| Compound | Symmetry | Functional | Remark | Highest zone-center phonon [cm⁻¹] |
|---|---|---|---|---|
| Cs3RbLi2P2 | Pm | PBEsol | without LO-TO splitting | 502 |